crystal  symmetry  system  functional  electron work function [eV]
Al3 Fe1 Sn2 Y3  P-62m  (10-10) slab, 12.4 Å thick film  HSE06 hybrid DFT  3.2
MnS2 (manganese disulphide)  P6_3mc  nanosheet, 2 layers thick  rev-vdW-DF2  5.9